Computed values

MoIr (Cmmm) | r²SCAN+SOC | density of electronic states g(E) within roughly 0.2 eV on either side of the Fermi level 0.814 states/eV per atom | mean magnitude of the group velocity on the Fermi surface 3.714 10⁵ m/s